Computed values

Compound; Symmetry; Case; Theory; Remark; Wavenumber of the lowest-lying optical phonon at the Brillouin zone centre (negative if imaginary) [cm^-1]
WVC2; Pmm2; -; PET-OMat-S (machine-learned potential); -; 215.1
grattarolaite (Fe3PO7); -; -2.25% biaxial strain in the (0001) plane, other dimensions held; PBEsol; not the ground state; -35.01
Co2GaAl; P4/mmm; -; PET-MAD-S 1.6 (machine-learned potential); -; 196.5
Sc2O3; R-3c; -1% uniaxial strain along [1-100]; PET-OMat-S (machine-learned potential); -; 190.1
Pb3MgO4; P4/mmm; -; LDA; -; -348.7
V2CN; P4/mmm; -2.4% biaxial strain in the (110) plane, other dimensions held; PBE; -; 182.9
Al4C2Si; R3m; -; PET-MAD-S 1.6 (machine-learned potential); doubtful: it relaxed to a cell whose proportions differ from the given one's by over 8%; 108.1
ordered Hg0.5Zn0.5Se; P3m1; -; PET-OMat-S (machine-learned potential); -; 32.68